DFT results

TM run on SrCa₅Se₆ (C2/m) (remark: doubtful: it includes the strain energy of another functional's geometry) finished: formation energy = -2.10 eV/atom
PBEsol run on Sr2MgPt4Ga3 (P-4m2), neutral Pt-on-Mg antisite, 40-atom cell finished: density of states within about 0.4 eV of the Fermi level = 0.428 states/eV per atom
HSEsol run on Ti₄Nb₃ (I4/mmm) finished: density of states within about 0.2 eV of the Fermi level = 1.397 states/eV per atom
r2SCAN run on Sc₂SbTe (R3m), neutral vacancy on the scandium sublattice (site 1 of 2), 28-atom supercell finished: mean outward shift of the defect site's first shell of neighbours = 0.008 Å, largest shift of a host atom = 0.113 Å
LDA run on Na₃CrCl₆ (P-31c), selenium atom occupying a chlorine lattice site, 1 out of 24 (remark: doubtful) finished: calculated widest gap near the Fermi level = 0.837 eV, calculated gap between filled and empty levels = 0.080 eV
r2SCAN run on CaV₂O₆ (C2/m) finished: calculated widest gap near the Fermi level = 3.138 eV, calculated gap between filled and empty levels = 3.138 eV
r²SCAN+rVV10+SOC run on Hf₂VRh₅ (Pbam), zirconium atom occupying a hafnium lattice site, 1 out of 8 finished: density of states within about 0.4 eV of the Fermi level = 0.655 states/eV per atom
PBEsol run on Sc₃Rh₂In₄ (P-6), gallium atom occupying an indium lattice site (12-fold site), 1 out of 12 finished: density of states within about 0.4 eV of the Fermi level = 0.545 states/eV per atom
r²SCAN+D3(BJ) run on TaMoSe4 (Pmma), sheet, 1 layer finished: formation energy = -0.73 eV/atom
r2SCAN run on D022 VAl3 (I4/mmm), (100) surface, 3.7 Å film (remark: doubtful: it includes the strain energy of another functional's geometry) finished: surface energy = 1.97 J/m2
HISS run on Pd₂Te₂SeS (P3m1), 2D form, 2L (remark: doubtful) finished: work function = 6.50 eV
PBEsol run on IrAg₂Zn₈ (Immm), (001) face, film thickness 17.0 Å finished: surface energy = 1.13 J/m2
PBEsol+DMFT run on Ti₅TaCo₆ (Cmmm), (010) face, film thickness 6.3 Å finished: largest lasting moment of a d shell in the paramagnet = 0.354 μB, largest instantaneous moment of a d shell = 1.654 μB, mass enhancement of the quasiparticles = 1.402
LDA run on Cs2KMoBr6 (Fm-3m) (remark: doubtful: it includes the strain energy of another functional's geometry) finished: formation energy = -1.50 eV/atom
r2SCAN run on ZrVF₆ (I4/mmm), neutral vacancy on the zirconium sublattice, 32-atom supercell finished: mean outward shift of the defect site's first shell of neighbours = 0.278 Å, largest shift of a host atom = 0.286 Å
LDA run on Ti₂MoCo (Fm-3m) finished: density of states within about 0.4 eV of the Fermi level = 0.948 states/eV per atom
HSE06 run on Nb₃TeCl₇, 2D form (remark: doubtful) finished: ionization energy = 6.06 eV
PBEsol run on Pb4MgSe5 (I4) finished: formation energy = -0.66 eV/atom
HSE06 run on La₂CoAg (P2₁/m), (110) face, film thickness 10.3 Å finished: density of states within about 0.2 eV of the Fermi level = 0.551 states/eV per atom
HSE06 run on La3Rh2In3 (C2/m) (remark: doubtful: it includes the strain energy of another functional's geometry) finished: formation energy = -0.85 eV/atom
HSE06 run on NaBi₂NbO₆ (P2₁/c), (010) face, film thickness 12.1 Å finished: calculated smallest direct gap = 4.004 eV
PET-OMAD-S (machine-learned potential) run on In₂AlGa₃P₆ (Cm) finished: bulk modulus = 67 GPa
PBEsol run on La₂AgCu (Pmn2₁), (010) face, film thickness 22.4 Å finished: surface energy = 1.04 J/m2
rVV10 run on Sn₄S₃Se₄Te (Pm), neutral vacancy on the sulfur sublattice (site 1 of 3), 24-atom supercell finished: density of states within about 0.4 eV of the Fermi level = 0.271 states/eV per atom
mBEEF run on SnGe15 (Cm), neutral Li interstitial, 48-atom cell, Sn-rich (remark: doubtful: it includes the strain energy of another functional's geometry) finished: formation energy = 0.16 eV
r2SCAN run on TiTaGe (I4/mmm), (001) face, film thickness 21.2 Å finished: density of states within about 0.2 eV of the Fermi level = 0.604 states/eV per atom
HSE06 run on ZrNi2Al5 (I4/mmm), (100) surface, 6.0 Å film (remark: doubtful: the k-mesh, or the interpolation on it, may be too coarse) finished: work function = 4.47 eV
HSEsol run on TiVO₄ (Imm2), (010) face, film thickness 7.5 Å finished: net magnetic moment = 0.17 μB/atom
PBEsol run on CoB (Pnma), (110) face, film thickness 6.5 Å finished: electron affinity = 5.22 eV
LDA run on Ge₂SbSe₃ (P-1), neutral vacancy on the selenium sublattice (next to 3 Ge), 36-atom supercell finished: density of states within about 0.4 eV of the Fermi level = 0.218 states/eV per atom
LDA run on Ti3Pt2PdZn2Al (Amm2), (010) surface, 19.3 Å film (remark: doubtful: it includes the strain energy of another functional's geometry) finished: surface energy = 2.76 J/m2
HSE06 run on Cu₇Zn₂ (P-62m), (10-10) face, film thickness 18.0 Å (remark: doubtful: it includes the strain energy of another functional's geometry) finished: surface energy = 1.23 J/m2